Computed values

r2SCAN+SOC gives NbTaCu₂Al₄ in C2, no. 5 a D(E) averaged from about 0.4 eV below to about 0.4 eV above EF of 0.652 states/eV per atom. AM05 gives BaPd₄O₈ in R3̄m, no. 166 a D(E) averaged from about 0.4 eV below to about 0.4 eV above EF of 0.835 states/eV per atom. GGA-PBEsol gives Ca₃SnGe₅P₆ in Cm, no. 8 a D(E) averaged from about 0.4 eV below to about 0.4 eV above EF of 0.123 states/eV per atom. r²SCAN predicts that TaMnIr2 in Pmmm (at 8 GPa) (remark: not the ground state) has a D(E) averaged from about 0.4 eV below to about 0.4 eV above EF of 0.592 states/eV per atom, a spin polarisation of the electronic states near the Fermi level of -6.06 % and a maximum local spin moment of 2.959 Bohr magnetons. MS-B86bl predicts that Pt₂Ni₃AgAl₆ in Amm2, no. 38 has a D(E) averaged from about 0.4 eV below to about 0.4 eV above EF of 0.326 states/eV per atom. r²SCAN gives Ba₃FeTa₂O₉ in P3̄m1, no. 164 (remark: doubtful: the run may have ended in a false, metastable or unconverged electronic or spin state) a D(E) averaged from about 0.4 eV below to about 0.4 eV above EF of 0.172 states/eV per atom and a spin polarisation of the electronic states near the Fermi level of -99.94 %. GGA-PBEsol predicts that MgMnCoPt in P4̄3m, no. 215 has a D(E) averaged from about 0.4 eV below to about 0.4 eV above EF of 0.738 states/eV per atom and a ΔE relative to the F4̄3m configuration of 1.797 meV per atom. GGA-PBEsol predicts that Cs2MoI3Br3 in P-3m1 (-2% biaxial strain in the (0001) plane) has a D(E) averaged from about 0.4 eV below to about 0.4 eV above EF of 0.424 states/eV per atom, a spin polarisation of the electronic states near the Fermi level of 87.27 %, a maximum local spin moment of 1.688 Bohr magnetons, a strain energy Es of 3.586 meV per atom and an average in-plane stress (tensile positive) of -0.806 GPa.